4H-SiC (P6₃mc), v_C, 4H polytype, charge -1, spin 1/2, on the quasi-cubic site of C, about Cs symmetry, nucleus: C with 4 Si at 1.87 to 1.95 Å, 3.54 Å from the atom with the most spin, mean of 2 alike by HSE06 hybrid DFT => ¹³C Fermi contact term a 21.7 MHz, ¹³C anisotropic hyperfine parameter b (A∥ = a + 2b) 3.22 MHz, Voronoi spin population of the atom 0.032 electrons, s-projected spin magnetization within the atom's PAW sphere 0.004 electrons, p-orbital spin population in the atom's PAW sphere 0.017 electrons